r2SCAN+rVV10 predicts that the band of the bend of OH bonded to Si (mixed with the motion of the slab's own bonds; Si-O stretch of OH bonded to Si; 2 modes per cell) at the reacting site before the step O-H* + Ru(EtCp)(dmpd) → O-Ru(EtCp)* + Hdmpd (dmpd = 2,4-dimethylpentadienyl) on OH-terminated α-cristobalite SiO₂(101) with 4.9 single Si-OH groups per nm² (lateral cell size 1.6 nm²) has a share of the named motion in the band of 54 %.

r2SCAN+rVV10 gives the band of the bend of H bonded to two Si (mixed with the bend of SiH bonded to two Si; the higher in wavenumber of 2 such; one mode per cell) at the reacting site after the step H* + H* → H2(g) (with both atoms from the first of two neighbouring top atoms that aren't dimerised (SiH-H and SiH-H); each site atom also has an outer H) on H-covered Si(001)-2×1 (2.4 nm² cell) (remark: the product may have lower forms) a share of the named motion in the band of 64 %.

r2SCAN+rVV10 gives the band of the Mo-F stretch of F bonded to Mo (2 modes per cell) at the reacting site after the step N-MoF5* + N2H4 → N-MoF4(NHNH2)* + HF (earlier: MoF6 binds at N-H and loses F as HF; one surface proton had also moved) on β-Si₃N₄(0001) with surface densities of 6.0 nm⁻² for NH₂ and 6.0 nm⁻² for NH (lateral cell size 1.5 nm²) (remark: the product may have lower forms; less sure, as it couples to atoms that were held) a share of the named motion in the band of 55 %.